Simulation summary

## monoclinic AlGa5P4As2 [No. 8]
HISS+SOC results
computed direct gap E_g,dir: 2.467 eV
direction-averaged hole mass m_h (harmonic mean): 0.228 mₑ

## tetragonal ZnHgSe2(110) surface [No. 122], 8.3 Å film
HLE16 results
computed direct gap E_g,dir: 1.939 eV

## BaCdAsF [P4/nmm], (100) surface, 10.9 Å film
HSE06 results
computed direct gap E_g,dir: 1.619 eV

## monoclinic Zr4HfSe10 [No. 12], nanosheet, 2 layers
r²SCAN+D3(BJ)-ATM results
computed direct gap E_g,dir: 0.826 eV

## MgZn4Se5 [I-4], (100) surface, 13.5 Å film
HSE06 results
computed direct gap E_g,dir: 2.107 eV

## orthorhombic CdSr2O3(001) surface [No. 71], 10.4 Å film
GW (G0W0 from PBE) results
computed direct gap E_g,dir: 2.233 eV

## monoclinic Pt2S3Se [No. 11]
sX-LDA results
computed direct gap E_g,dir: 0.854 eV

## rhombohedral NbRbCl6 [No. 148]
N12-SX results
computed direct gap E_g,dir: 3.680 eV